DFT results

According to ωB97X-D3(BJ), the gas-phase conversion of RhH(CO)$_{4}$ to Rh(SiH$_{3}$)(CO)$_{4}$ via silylation by Si$_{2}$H$_{6}$ with release of SiH$_{4}$ has a reaction entropy at 298 K and 1 bar of -18.8 J/(mol K) and a zero-point contribution to the reaction enthalpy of 0.2 kJ/mol. At the scalar-relativistic LDA level, the isolated neutral F–Pb diatomic system (state: lowest found, energy reference: free atoms) (remark: not checked against measurements; lacks spin-orbit coupling, which matters here) shows an interaction energy (1.5 Å apart) of 1.445 eV, an interaction energy (1.6 Å apart) of -1.943 eV and an interaction energy (1.8 Å apart) of -5.053 eV. At the optB88-vdW//rev-vdW-DF2 level, the loss of one H atom from adsorbed CHC(O)CHC(C)O to the Mo(111) surface, leaving CC(O)CHC(C)O* and H* (remark: the same calculation in rev-vdW-DF2 missed its lab check) shows an activation barrier from the adsorbed reactant of 1.04 eV. At the scalar-relativistic LDA level, the isolated neutral Be–Br diatomic system (lowest electronic state found, head-on collision, vs. center-of-mass energy) (remark: not checked against measurements) shows a distance of closest approach (at 1 eV) of 1.409 Å, a distance of closest approach (at 3 eV) of 1.348 Å, a distance of closest approach (at 10 eV) of 1.211 Å, a distance of closest approach (at 30 eV) of 1.011 Å, a distance of closest approach (at 100 eV) of 0.734 Å and a distance of closest approach (at 300 eV) of 0.518 Å. According to r²SCAN+rVV10, HfCl4 adsorbed on a full inhibitor layer of ethanol (bound by EtOH → C2H5O* + ½ H2; 4.7 per nm²), less one molecule per cell, on bare (111) face of copper (1.48 nm² supercell) (remark: includes a rearrangement of the surface; the inhibitors move aside, over an unknown barrier) has a shortest distance from the molecule's Cl to the surface's Cu of 2.37 Å, a shortest distance from the molecule's Hf to the surface's Cu of 2.85 Å, a shortest distance from the molecule's Hf to an inhibitor's O of 1.89 Å, a height of the precursor's Hf above the undisturbed layer's top heavy atom of -0.5 Å and a net Bader charge of the adsorbed molecule of -0.17 e. According to ωB97M-V//ωB97X-D3(BJ), the gas-phase ion-pair formation e⁻ + BFBr2 → BBr2⁺ + F⁻ + e⁻ (remark: not checked against measurements) has a thermochemical threshold energy at 0 K of 10.78 eV. At the PBE0-D3(BJ)/SMD//B3LYP-D4 level, the splitting of the silicon model compound Si(SiH$_{3}$)$_{3}$-SiH$_{3}$ at the Si-Si bond by the OH⁻ anion in water (explicit solvation by 3 extra waters, 1 molar etchant, direct channel, not via an adduct) (remark: this method missed its lab check) shows a Gibbs energy of the reactant complex relative to the separated reactants (25 °C) of 35.6 kJ/mol, a Gibbs energy of the first transition state relative to the separated reactants (Si-O forms, Si-Si breaks and H transfer, 25 °C) of 73.9 kJ/mol, a Gibbs energy of the intermediate relative to the separated reactants (with the bond broken and a new group on the center, 25 °C) of 48.2 kJ/mol, a Gibbs energy of the second transition state relative to the separated reactants (H transfer, 25 °C) of 63.3 kJ/mol and a Gibbs energy of the product complex relative to the separated reactants (25 °C) of -31.4 kJ/mol. According to DD-PBE0 + transition-state theory with r²SCAN prefactors, a-In-Ga-Zn-O (In:Ga:Zn = 2:1:2) containing an H_i defect (number of atoms: 161, sample index: 5) (remark: a learned potential made the glass; the activation energy is too high, to judge by measurements) has an activation energy of the defect's diffusivity (charge +1, 100 to 400 °C) of 1.40 eV and a log10 of the diffusivity's Arrhenius prefactor in cm²/s (charge +1, 100 to 400 °C) of -1.5.